Computed values

We ran DFT (LDA) on CO2 (space group P42/mnm) (started as P41212) and found that its ΔE relative to P42/mnm is 0.01 meV atom⁻¹.
We ran TM on zinc-blende HgTe and found that its ΔE relative to P42/mnm is -47.59 meV atom⁻¹.